Simulation summary

intermetallic CuAl [Pmma]
functional: DFT (r2SCAN)
formation energy: -0.20 eV atom⁻¹
experiment: CuAl (C2/m): formation enthalpy = -9.8 kcal/mol (298 K)

EuAg2NiC16N12 [Pm]
functional: r²SCAN+rVV10
formation energy: 0.35 eV atom⁻¹

Sr4O3(O2) [P4/mmm]
functional: DFT (r2SCAN)
formation energy: -2.65 eV atom⁻¹

Cs2Mg2(NH2)Cl5 [Amm2]
functional: r²SCAN+rVV10
formation energy: -1.85 eV atom⁻¹

KLiSi10O21 [P2/c]
functional: DFT (r2SCAN)
formation energy: -2.92 eV atom⁻¹

intermetallic WRu [P-3m1]
functional: DFT (r2SCAN)
formation energy: 0.17 eV atom⁻¹

dinickel trioxide [C2/m]
functional: r²SCAN+U
formation energy: -0.90 eV atom⁻¹
experiment: Ni2O3 (phase not stated): formation enthalpy = -489.5 kJ/mol

CsCuHgSiS4 [I212121]
functional: hybrid DFT (HSE06)
formation energy: -0.76 eV atom⁻¹